Computed values

crystal	system	theory	remark	result
SiF2 adsorbate on the (0001) surface of α-quartz SiO2 with a geminal silanol coverage of 9.7 per nm²	0.70 intact molecules per nm²	HSE06-D3//r²SCAN+rVV10	the same calculation in r2SCAN+rVV10 missed its lab check	binding energy to the surface (negative if bound) -0.68 eV
Sn(NMe2)4 adsorbed on fluorinated wurtzite ZnO(10-10), with 11.9 F per nm²	0.75 intact molecules per nm²	ωB97M-V//r²SCAN+rVV10	not checked against measurements; the surface is metastable, as it has a lower form; a bond of the surface opens	binding energy to the surface (negative if bound) -2.60 eV
Ni(acac)2 adsorbed on Al/Ni-terminated NiAl(110) precovered with 1.8 acac per nm²	1.64 nm² cell, acac: acetylacetonate	r²SCAN+rVV10//rev-vdW-DF2	the same calculation in rev-vdW-DF2 missed its lab check on clean surfaces	ΔE_ads (negative for stable adsorption) -2.18 eV; ΔE_ads relative to the clean surface (positive = weaker adsorption) 0.17 eV
pyridine adsorbed on chlorinated rutile TiO2(110), with 2.6 terminal Cl and 2.6 bridging Cl per nm²	coverage 0.87 per nm², intact	HSE06-D3//r²SCAN+rVV10	not checked against measurements; depends on the slab's thickness	binding energy to the surface (negative if bound) -1.67 eV
BHI2 adsorbed on the Mo (110) facet	-	optB88-vdW//rev-vdW-DF2	the same calculation in rev-vdW-DF2 missed its lab check; some starts fell apart, so it may be short-lived	ΔE_ads (negative for stable adsorption) -1.37 eV; energy of formation from HI(g), BH3(g) and H2(g) -2.63 eV
BF3 adsorbed on bare α-Al2O3(0001)	coverage 0.73 per nm², intact	RPBE-D3//r²SCAN+rVV10	not checked against measurements; partly dissociated, with a bond stretched by over 18%	binding energy to the surface (negative if bound) -1.36 eV
O3 on chlorinated monoclinic HfO2(-111) with 2.3 singly coordinated (terminal) and 6.9 bridging Cl per nm²	0.76 intact molecules per nm²	r²SCAN+rVV10	not checked against measurements; at best metastable, as a reacted form is lower in r2SCAN+rVV10	binding energy to the surface (negative if bound) -0.27 eV
Hf(NMe2)4 adsorbed on Ru(0001), with a quarter layer of O in hcp hollows (2×2)	0.99 intact molecules per nm²	r²SCAN+rVV10	not checked against measurements	binding energy to the surface (negative if bound) -3.23 eV
C2H6 on the fully Si–OH terminated 4H-SiC(0001) surface	1.02 intact molecules per nm²	rev-vdW-DF2//r²SCAN+rVV10	not checked against measurements; an idealized termination	binding energy to the surface (negative if bound) -0.18 eV
SiMe3(OH) adsorbed on Si(111), with one H on each top Si atom	0.87 intact molecules per nm²	RPBE-D3//r²SCAN+rVV10	not checked against measurements	binding energy to the surface (negative if bound) -0.30 eV
tricarbonyl(1,3-cyclohexadiene)ruthenium adsorbed on bare β-Mo2N(001)	0.69 intact molecules per nm²	rev-vdW-DF2	the same calculation in r2SCAN+rVV10 missed its lab check; the surface is metastable, as it has a lower form; at best metastable, as a reacted form is lower in r2SCAN+rVV10	binding energy to the surface (negative if bound) -3.16 eV
Ru(acac)3 adsorbed on W(110), with half a layer of O in threefold hollows (2×1)	0.59 intact molecules per nm²	vdW-DF2	not checked against measurements; partly dissociated, with a bond stretched by over 18%	binding energy to the surface (negative if bound) -1.32 eV
N adatom on the clean buckled-dimer Ge(100)-p(2×2) surface	surface concentration 0.78E14 cm-2	r²SCAN+rVV10	this method missed its lab check; the gap nearly closes, so it's sensitive to the cell and method; a bond of the surface opens	binding energy to the surface (negative if bound) -3.70 eV; adsorption energy per half N2 molecule consumed, free N2 as reference 1.10 eV
SiH(NMe2)3 adsorbed on hydroxylated bixbyite Y2O3(111), with 3.1 bridging OH per nm²	0.52 intact molecules per nm²	HSE06-D3//r²SCAN+rVV10	not checked against measurements	binding energy to the surface (negative if bound) -1.51 eV
HCl adsorbed on Si-terminated IrSi(011) (axes b < a < c)	-	RPBE//rev-vdW-DF2	the same calculation in rev-vdW-DF2 missed its lab check	ΔE_ads (negative for stable adsorption) 0.00 eV
SiBr3I on the Mo/Si-terminated (110) surface of tetragonal MoSi2	-	RPBE//rev-vdW-DF2	the same calculation in rev-vdW-DF2 missed its lab check	ΔE_ads (negative for stable adsorption) -1.14 eV; formation energy (gas-phase reference states: HBr, SiH4, HI, H2) -3.69 eV
HCN* on Si-terminated TaSi2(10-12)	-	r²SCAN+rVV10//rev-vdW-DF2	the same calculation in rev-vdW-DF2 missed its lab check	ΔE_ads (negative for stable adsorption) -2.22 eV; energy of formation from CH4(g), NH3(g) and H2(g) 1.37 eV
HBr adsorbed on TiN(111), with a full layer of NH in the places of the next N	coverage 1.08 per nm², intact	RPA@PBEsol//r²SCAN+rVV10	not checked against measurements; an idealized termination; at best metastable, as a reacted form is lower in r2SCAN+rVV10	binding energy to the surface (negative if bound) -0.27 eV
AlCpCl2 adsorbed on Al-terminated θ-CuAl2(001)	-	optB88-vdW//rev-vdW-DF2	the same calculation in rev-vdW-DF2 missed its lab check	ΔE_ads (negative for stable adsorption) -1.89 eV; formation energy relative to Al(s), CH4(g), HCl(g) and H2(g) 1.53 eV
MoI4* on Si-terminated Mo5Si3(110)	-	rev-vdW-DF2	this method missed its lab check; some starts fell apart, so it may be short-lived	ΔE_ads (negative for stable adsorption) -3.69 eV; E_f [reference phases: Mo(s), HI(g), H2(g)] -4.63 eV
NH3 on the (111) surface of rhodium precovered with 6.0 nitrogen atoms per nm²	slab cell with a surface area of 1.01 nm²	RPBE//rev-vdW-DF2	the same calculation in rev-vdW-DF2 missed its lab check on clean surfaces; the layer has a lower arrangement that the search missed	ΔE_ads (negative for stable adsorption) -0.78 eV; ΔE_ads relative to the clean surface (positive = weaker adsorption) -0.20 eV
HCl adsorbed on bare GaAs(110)	coverage 0.74 per nm², intact	r²SCAN+rVV10	this method missed its lab check; at best metastable, as a reacted form is lower in r2SCAN+rVV10	binding energy to the surface (negative if bound) -0.33 eV
MoF6 adsorbed on Si0.5Ge0.5(100)-(2×1), with one H on each dimer atom	coverage 0.82 per nm², intact	HSE06-D3//r²SCAN+rVV10	not checked against measurements; the program warned about an electronic state; the gap nearly closes, so it's sensitive to the cell and method; one random arrangement of the alloy; at best metastable, as a reacted form is lower in r2SCAN+rVV10	binding energy to the surface (negative if bound) -0.59 eV
ZrI4 adsorbed on the bare (111) facet of Cu	1.14 intact molecules per nm²	r²SCAN+rVV10	this method missed its lab check	binding energy to the surface (negative if bound) -3.08 eV